Calculated properties

r²SCAN-D4//ωB97X-D3(BJ) predicts that the gas-phase ion-pair formation e⁻ + GeH2Me2 → GeHMe2⁺ + H⁻ + e⁻ (remark: not checked against measurements) has a thermochemical threshold energy at 0 K of 9.66 eV.
PBE0-D3(BJ)//ωB97X-D3(BJ) gives the gas-phase dissociative electron attachment e⁻ + SnCl3(OSiMe3) → SnCl2(OSiMe3) + Cl⁻ (remark: not checked against measurements) a thermochemical threshold energy at 0 K of 0.04 eV.
B2GP-PLYP-D3(BJ)//ωB97X-D3(BJ) gives e + Mo(OH)4 → OH + Mo(OH)3+ + 2e (dissociative ionization, gas phase) (remark: not checked against measurements; a ground state's spin is unsure) a thermochemical threshold energy at 0 K of 11.04 eV.
ωB97M-V//ωB97X-D3(BJ) predicts that the gas-phase ion-pair formation e⁻ + InF3(C2H4) → InF3⁻ + C2H4⁺ + e⁻ (remark: not checked against measurements) has a thermochemical threshold energy at 0 K of 8.54 eV.
PBE0-D3(BJ)//ωB97X-D3(BJ) predicts that the dipolar dissociation (DD) channel e⁻ + AsO2Cl → Cl⁻ + [AsO2]⁺ + e⁻ (gas phase) (remark: not checked against measurements) has a thermochemical threshold energy at 0 K of 9.80 eV.
ωB97M-V//ωB97X-D3(BJ) predicts that the gas-phase ion-pair formation e⁻ + MoCl3(OiPr) → MoCl2(OiPr)⁺ + Cl⁻ + e⁻ (remark: not checked against measurements) has a thermochemical threshold energy at 0 K of 7.60 eV.
r²SCAN-D4//ωB97X-D3(BJ) predicts that the EI fragmentation FeF(CO)2 + e⁻ → [CO]⁺ + FeF(CO) + 2e⁻ (gas phase) (remark: not checked against measurements; a ground state's spin is unsure) has a thermochemical threshold energy at 0 K of 14.88 eV.
PBE0-D3(BJ)//ωB97X-D3(BJ) predicts that formation of a rearranged RuH3⁺ ion via e⁻ + RuH4 → RuH3⁺ + H + 2e⁻ in the gas phase (remark: not checked against measurements) has a thermochemical threshold energy at 0 K of 10.52 eV.
ωB97M-V//ωB97X-D3(BJ) predicts that the gas-phase dissociative ionization e⁻ + GeHMe2 → GeMe2 + H⁺ + 2 e⁻ (remark: not checked against measurements; a structure keeps a stray imaginary mode) has a thermochemical threshold energy at 0 K of 15.68 eV.
r²SCAN-D4//ωB97X-D3(BJ) gives the gas-phase dissociative electron attachment e⁻ + HfCp(OH)3 → HfCp(OH)2⁻ + OH (remark: not checked against measurements) a thermochemical threshold energy at 0 K of 5.18 eV.
ωB97M-V//ωB97X-D3(BJ) gives the gas-phase dissociative electron attachment e⁻ + HfCl4(NCMe) → HfCl3(NCMe) + Cl⁻ (NCMe: acetonitrile) (remark: not checked against measurements) a thermochemical threshold energy at 0 K of 1.18 eV.
r²SCAN-D4//ωB97X-D3(BJ) gives the gas-phase DEA reaction CCl2I + e⁻ → CCl2⁻ + I (remark: not checked against measurements) a thermochemical threshold energy at 0 K of 0.05 eV.
r²SCAN-D4//ωB97X-D3(BJ) predicts that the gas-phase ion-pair formation e⁻ + InH2F → InH2⁺ + F⁻ + e⁻ (remark: not checked against measurements) has a thermochemical threshold energy at 0 K of 8.56 eV.
B2GP-PLYP-D3(BJ)//ωB97X-D3(BJ) predicts that the gas-phase dissociative ionization e⁻ + BCl3(AsH3) → BCl3⁺ + AsH3 + 2 e⁻ (remark: not checked against measurements) has a thermochemical threshold energy at 0 K of 11.40 eV.
ωB97M-V//ωB97X-D3(BJ) predicts that the H⁻ + CF3SO3⁺ (rearranged) ion-pair channel of gas-phase CF3SO3H under electron impact (parent molecule: trifluoromethanesulfonic acid) (remark: not checked against measurements) has a thermochemical threshold energy at 0 K of 12.37 eV.
CCSD(T)//ωB97X-D3(BJ) predicts that the gas-phase dissociative ionization e⁻ + Ga(OMe) → Ga⁺ + OCH3 + 2 e⁻ (remark: not checked against measurements) has a thermochemical threshold energy at 0 K of 10.12 eV.
CCSD(T)//ωB97X-D3(BJ) gives BH2(PH3)⁺ formation from gas-phase BH3(PH3) (e⁻ + BH3(PH3) → BH2(PH3)⁺ + H + 2e⁻) (remark: not checked against measurements) a thermochemical threshold energy at 0 K of 10.54 eV.
B2GP-PLYP-D3(BJ)//ωB97X-D3(BJ) gives the gas-phase dissociative electron attachment e⁻ + RhCp(C2H4)2 → RhCp(C2H4)⁻ + C2H4 (remark: not checked against measurements) a thermochemical threshold energy at 0 K of 0.92 eV.
B2GP-PLYP-D3(BJ)//ωB97X-D3(BJ) gives the gas-phase dissociative electron attachment e⁻ + InMe2(nPr) → InMe2⁻ + nPr (remark: not checked against measurements) a thermochemical threshold energy at 0 K of 1.25 eV.
B2GP-PLYP-D3(BJ)//ωB97X-D3(BJ) gives the gas-phase dissociative ionization e⁻ + SiCpF2 → SiF2⁺ + Cp + 2 e⁻ (remark: not checked against measurements) a thermochemical threshold energy at 0 K of 11.73 eV.
CCSD(T)//ωB97X-D3(BJ) gives the gas-phase electron-impact dissociative ionization SiH2(OH2) + e⁻ → H⁺ + SiH(OH2) + 2e⁻ (remark: not checked against measurements) a thermochemical threshold energy at 0 K of 16.89 eV.
CCSD(T)//ωB97X-D3(BJ) predicts that the gas-phase dissociative electron attachment e⁻ + P(tBu) → P + tBu⁻ (remark: not checked against measurements) has a thermochemical threshold energy at 0 K of 2.39 eV.
B2GP-PLYP-D3(BJ)//ωB97X-D3(BJ) predicts that the gas-phase dissociative electron attachment e⁻ + Ir(MeCp)(CO) → Ir(CO)⁻ + MeCp (remark: not checked against measurements; a ground state's spin is unsure) has a thermochemical threshold energy at 0 K of 1.79 eV.
ωB97M-V//ωB97X-D3(BJ) gives the gas-phase dissociative ionization e⁻ + Ge(tBu)Cl3 → Ge(tBu)Cl2 + Cl⁺ + 2 e⁻ (remark: not checked against measurements) a thermochemical threshold energy at 0 K of 16.99 eV.
ωB97M-V//ωB97X-D3(BJ) predicts that the gas-phase DEA reaction SiClBrI2 + e⁻ → SiBrI2⁻ + Cl (remark: not checked against measurements) has a thermochemical threshold energy at 0 K of 1.11 eV.
B2GP-PLYP-D3(BJ)//ωB97X-D3(BJ) predicts that the gas-phase dissociative electron attachment e⁻ + HfCl3(OtBu) → HfCl2(OtBu)⁻ + Cl (remark: not checked against measurements) has a thermochemical threshold energy at 0 K of 4.42 eV.
CCSD(T)//ωB97X-D3(BJ) predicts that the gas-phase ion-pair formation e⁻ + InMe2(OSiH3) → InMe(OSiH3)⁺ + CH3⁻ + e⁻ (remark: not checked against measurements) has a thermochemical threshold energy at 0 K of 9.37 eV.
CCSD(T)//ωB97X-D3(BJ) gives the gas-phase electron-impact dissociative ionization FeOBr + e⁻ → O⁺ + FeBr + 2e⁻ (remark: not checked against measurements; a large triples correction; a ground state's spin is unsure) a thermochemical threshold energy at 0 K of 18.34 eV.
r²SCAN-D4//ωB97X-D3(BJ) gives the gas-phase dissociative ionization e⁻ + SnMe2Et → SnMeEt⁺ + CH3 + 2 e⁻ (remark: not checked against measurements) a thermochemical threshold energy at 0 K of 8.98 eV.
r²SCAN-D4//ωB97X-D3(BJ) gives the gas-phase electron-impact dissociative ionization GeCl2I2 + e⁻ → I⁺ + GeCl2I + 2e⁻ (remark: not checked against measurements) a thermochemical threshold energy at 0 K of 12.71 eV.
B2GP-PLYP-D3(BJ)//ωB97X-D3(BJ) gives the gas-phase dissociative ionization e⁻ + RhCp(NMe3) → RhCp + NMe3⁺ + 2 e⁻ (remark: not checked against measurements) a thermochemical threshold energy at 0 K of 8.97 eV.
ωB97M-V//ωB97X-D3(BJ) gives the gas-phase ion-pair formation e⁻ + BMeCl → BMe⁺ + Cl⁻ + e⁻ (remark: not checked against measurements) a thermochemical threshold energy at 0 K of 9.20 eV.